First-principles data

We ran N12 on rock-salt PbSe (Fm-3m) (-3.6% uniaxial strain along [111]) (remark: without LO-TO splitting) and found that its highest-frequency Γ mode without LO–TO splitting is 43 cm^-1. When unstrained PbSe (Fm-3m) is measured, the zone-centre TO phonon is 44 cm⁻¹ (300 K).
We ran PBEsol on wurtzite magnesium selenide (remark: without LO-TO splitting) and found that its highest-frequency Γ mode without LO–TO splitting is 288 cm^-1.